Computed values

PBEsol at r2SCAN's lattice run on 4H-silicon carbide, defect pair of a boron-for-silicon substitution and an oxygen-for-carbon substitution, 4H polytype, charge state 0, point group Cs finished: mean distance from B to 3 C neighbours (for the defect's B) = 1.639 Å, mean distance from O to 3 Si neighbours (for the defect's O) = 1.852 Å